DFT-r2SCAN run on InGaZnO₄ (amorphous, quench rate = 3 K/ps), Zn atom (neighbours O at 1.90, 1.94 and 1.98 Å; nearest metal In at 2.93 Å; 2.08 Å from the defect) at an O vacancy (charge +1; the missing O was bonded to 1 Ga and 3 Zn; nearest metals Ga at 1.9 Å, Zn at 2.1 Å, Zn at 2.8 Å, Zn at 3.1 Å and Ga at 3.3 Å) (remark: a learned potential made the glass; it may ionize in a larger cell; this form is never the stable one in HSE06) finished: integrated s spin density within the atom's PAW sphere = 0.009 electrons, p component of the local spin magnetization in the PAW sphere = 0.010 electrons, d-projected spin population within the atomic PAW sphere = 0.008 electrons